Calculated properties

Formula	Space group	System	Theory	Remark	Result
monoclinic O2Zr	P21/c	oxygen vacancies, orientation-averaged, tetracoordinated oxygen site, charge-neutral	r2SCAN + T-matrix and Boltzmann transport	this method missed its lab check; the host's anharmonic force constants fit less well than usual; a lower structure may have been missed; this charge state may not be the stable one	threshold defect concentration (lowering the lattice thermal conductivity at 300 K by 10%) 2.5e+20 cm⁻³
vapor-phase conversion of SiHCl(CH3)2 and BH3 into SiH2ClCH3 and BH2CH3 by exchange of ligands	-	-	ωB97X-D3(BJ)	-	reaction entropy at 298 K and 1 bar 22.5 J/(mol K); zero-point contribution to the reaction enthalpy 2.2 kJ/mol
vapor-phase conversion of Ti(CH3)3I and Al(CH3)3 into Ti(CH3)4 and Al(CH3)2I by exchange of ligands	-	-	PBE0-D3(BJ)//ωB97X-D3(BJ)	not checked against measurements	reaction enthalpy at 298 K 28.2 kJ/mol
a-In–Ga–Zn–O with cation ratio In:Ga:Zn = 1:1:4	-	O atom (bonded to 1 In and 3 Zn; 2.96 Å from the defect) at an O vacancy (charge 0; the missing O was bonded to 4 Zn; nearest metals Zn at 1.6 Å, Zn at 1.9 Å, Zn at 1.9 Å, Zn at 3.0 Å and In at 3.6 Å)	LAK on r2SCAN geometries	such values missed their lab check; a learned potential made the glass	quadrupole coupling C_Q of ¹⁷O 1.65 MHz
4H-CSi	-	C_{Si}-Ga_{Si} pair, 4H polytype, charge 0, Cs symmetry, local vibrational mode: the 2nd highest of 3, in a phonon gap	RPBE at r2SCAN's lattice	its lab check passed, but had no case like this	harmonic wavenumber 688 cm-1
aqueous-phase attack of the H2PO4⁻ ion that cleaves the Si–N bond of Si(NHSiH3)2(NH2)-NHSiH3 (a cluster representing silicon nitride)	-	associative pathway, 3 additional explicit waters, etchant concentration 1 mol/L	ωB97M-V/SMD//B3LYP-D4	this method missed its lab check	electronic energy of the product complex relative to the separated reactants -78.4 kJ/mol
CuAu-type As2GaIn	-	Te_{As}-V_{In} pair, atomically ordered alloy, global-minimum geometry for each charge state q	DFT-HSE06	it may have changed its form; not checked against measurements	change in formation energy at +2% biaxial strain in the (001) plane (charge -1, Fermi level at the valence band top) 187 meV
perovskite BaTiO3 with 4 La for Ba and 4 Al for Ti in 8 formula units	-	one quasi-random cell, stress-free, space group Cc	r2SCAN+rVV10	not checked against measurements	mean bond length of Al 1.940 Å; shortest bond of Al 1.915 Å; effective coordination number of Al 6; largest displacement of Al from its ideal site 0.02 Å; largest displacement of O from its ideal site 0.12 Å
CH2OH on Ru(0001) at an initial Cp coverage of 1.3 nm⁻²	-	surface cell area 1.59 nm²	rev-vdW-DF2	-	shortest bond from adsorbate C to surface Ru 2.14 Å; shortest bond from adsorbate O to surface Ru 2.27 Å; longest C-H bond length within the adsorbate 1.15 Å; C-O bond length within the adsorbate 1.48 Å; O-H bond length within the adsorbate 0.98 Å
amorphous SiO2 surface carrying 4.1 × 10¹⁴ OH/cm²	-	band of the C-C stretch of CH3 bonded to C (mixed with the N-C stretch of CH2 bonded to C and N; the lower in wavenumber of 2 such; one mode per cell) at the reacting site after the step (O)2Hf(NEtMe)2* + H2O → (O)2Hf(NEtMe)(OH)* + HNEtMe (earlier: Hf(NEtMe)4 binds at O-H and loses NEtMe as HNEtMe, then the grafted group loses NEtMe as HNEtMe to another O-H), cell area 1.5 nm²	rev-vdW-DF2	such values missed their lab check in r2SCAN+rVV10; one small patch, and a learned potential made the glass; the product may have lower forms	harmonic wavenumber 872 cm-1
Ta(CH3)2(NH2)Cl2* → Ta(CH3)(NH2)Cl2* + CH3* on the N-terminated ε-TaN(10-11) surface	-	-	r2SCAN+rVV10//rev-vdW-DF2	the same calculation in rev-vdW-DF2 missed its lab check; a bond is so stretched that an adsorbate may be little more than its pieces	activation barrier from the adsorbed reactant 0.26 eV
O2 on TiN(111) covered by a full layer of F at the positions the next N atoms would take	-	molecular adsorption, coverage 1.08 nm⁻²	vdW-DF2	not checked against measurements; an idealized termination; a bond of the surface opens	adsorption energy (negative if bound) -2.13 eV